At the PET-OMat-S (machine-learned potential) level, AuMg3Zn2 (Amm2) shows a formation energy of -0.25 eV/atom.
At the r2SCAN+SOC level, Ga$_{4}$CdSb$_{4}$Se (R3m, no. 160) shows a formation energy of -0.33 eV/atom.
At the PBEsol level, BaCsP (P4/nmm, no. 129) shows a formation energy of -0.68 eV/atom.
At the r2SCAN+D3(BJ) level, SnBiTe3 (R-3) shows a formation energy of -0.21 eV/atom.
At the PBEsol level, Cu2ZnI4 (P-42m) shows a formation energy of -0.49 eV/atom.
According to SCAN, Ba$_{4}$Si$_{2}$SeS$_{7}$ (P1, no. 1) (remark: doubtful: it includes the strain energy of another functional's geometry) has a formation energy of -1.88 eV/atom.
At the LDA level, KAgSe (P4/nmm) shows a formation energy of -0.67 eV/atom.
According to PBEsol, AlCuPt$_{2}$ (I4/mmm, no. 139) has a formation energy of -0.71 eV/atom.
At the r²SCAN level, IrMoNbZr (F$\bar{4}$3m, no. 216) shows a formation energy of -0.49 eV/atom.
At the PET-OMat-S (machine-learned potential) level, Zn$_{3}$BeS$_{2}$Se$_{2}$ (Cmm2, no. 35) shows a formation energy of -0.78 eV/atom.
At the PET-OMat-S (machine-learned potential) level, In$_{2}$Zn$_{2}$PtPdTi$_{2}$ (P$\bar{4}$m2, no. 115) shows a formation energy of -0.38 eV/atom.
At the LDA level, AlSe (R-3m) shows a formation energy of -0.68 eV/atom.
At the MACE-MPA-0+D3(BJ) (machine-learned potential) level, MgCd2Zn3S6 (Cm) shows a formation energy of -0.89 eV/atom.
According to SevenNet-l3i5 (machine-learned potential), Ga$_{2}$AlPAs$_{2}$ (I$\bar{4}$m2, no. 119) has a formation energy of -0.43 eV/atom.
According to r²SCAN, CN (Pnnm) has a formation energy of 0.34 eV/atom.
According to PBEsol, BaPdSb (P-6m2) has a formation energy of -0.90 eV/atom.
According to SCAN, AlGaInBSb$_{4}$ (I$\bar{4}$, no. 82) has a formation energy of 0.04 eV/atom.
According to r²SCAN, V$_{2}$AgCuO$_{6}$ (R3, no. 146) has a formation energy of -1.85 eV/atom.
According to PBEsol, Ga4As3Bi (P-43m) has a formation energy of -0.17 eV/atom.
At the PET-OMAD-S (machine-learned potential) level, Pt$_{10}$SiGe (P$\bar{1}$, no. 2) (remark: doubtful: it relaxed to a cell whose proportions differ from the given one's by over 8%) shows a formation energy of -0.24 eV/atom.
According to r2SCAN+rVV10, Cd$_{3}$Ca$_{2}$SrO$_{6}$ (C2/m, no. 12) has a formation energy of -2.26 eV/atom.
According to r²SCAN, La$_{2}$CaSiN (P4/mmm, no. 123) has a formation energy of -0.95 eV/atom.
At the MS0 level, BeMgO$_{2}$ (Cm, no. 8) shows a formation energy of -2.74 eV/atom.
At the SevenNet-l3i5 (machine-learned potential) level, Ga3AlPAs3 (P3m1) shows a formation energy of -0.39 eV/atom.
At the HSE06 level, K2AgIrH6 (P-3m1) shows a formation energy of -0.36 eV/atom.
At the PET-OMAD-S (machine-learned potential) level, Zn$_{6}$InMg$_{3}$Ca$_{2}$ (I4mm, no. 107) shows a formation energy of -0.13 eV/atom.
At the optPBE-vdW level, TaHfN$_{2}$ (P6$_{3}$/mmc, no. 194) shows a formation energy of -1.44 eV/atom.
According to MACE-MPA-0 (machine-learned potential), CdCu2PbTe4 (I-42m, no. 121) has a formation energy of -0.19 eV/atom.
At the PBEsol level, TaNbCN (P63mc) shows a formation energy of -0.93 eV/atom.
According to PET-OMat-S (machine-learned potential), IrNiTa$_{10}$ (P$\bar{1}$, no. 2) has a formation energy of -0.16 eV/atom.
According to r²SCAN, GaInCu$_{2}$SeS$_{3}$ (Cm, no. 8) has a formation energy of -0.66 eV/atom.
According to LDA, Al$_{2}$CuAsS$_{2}$ (I$\bar{4}$m2, no. 119) has a formation energy of -0.79 eV/atom.